According to MEAM (force field), L10 CoPt(110) (9.5 Å film) has a surface energy σ of 2.38 J/m².
At the DFT-PBEsol level, ilmenite-type MnNiO₃(0001) (4.6 Å film) (remark: not the ground state; doubtful: it includes the strain energy of another functional's geometry) shows a surface energy σ of 1.01 J/m².